Calculations on CrPt$_6$Sn [P4/mmm, No. 123] (on the lattice of CrRh6Sn) with rVV10 yield a magnetic moment of 0.36 Bohr magnetons per atom.
With DFT-PBEsol, we obtain for RbCr$_5$S$_8$ [C2/m, No. 12] a magnetic moment of 1.07 Bohr magnetons per atom.
Calculations on Mn$_2$AlB$_2$ MAB phase [Cmmm, No. 65] with v2-sregTM yield a magnetic moment of 0.12 Bohr magnetons per atom.
Calculations on HfTiAu$_2$ [C2/m, No. 12] (+1.2% uniaxial strain along [100]) with DFT-HSE06 yield a magnetic moment of 0.41 Bohr magnetons per atom.